Calculated properties

formula & system & functional & remark & result \\
\hline
restructured form of amorphous Al2O3 with F & one impact of a neutral 50 eV Ar atom, impacting along the normal, with in-plane distances of 0.41 Å from Al (1.6 Å below the surface top) and 1.94 Å from O (0.8 Å below the surface top), at 0 K & r2SCAN molecular dynamics & not checked against measurements; one trajectory, not a mean; a learned potential made the glass & final kinetic energy of the scattered Ar atom 2.79 eV; percentage of initial kinetic energy retained by the reflected argon 5.6 %; exit angle of the scattered Ar from the surface normal 34 degrees; deflection angle of the reflected Ar from its incoming direction 146 degrees \\
GaN & complex of substitutional As on the N site and substitutional Be on the Ga site, charge -1, atom: As with 1 Be at 2.12 Å and 3 Ga at 2.26 Å, part of the defect & r2SCAN ΔSCF & such values missed their lab check & As 3d BE shift referenced to the arsenic-on-gallium defect with charge +2 -5.89 eV; initial-state As 3d binding-energy shift with respect to the As_Ga defect with charge +2 -5.98 eV; final-state component of the As 3d CLS (vs. As_Ga with q = +2) 0.09 eV \\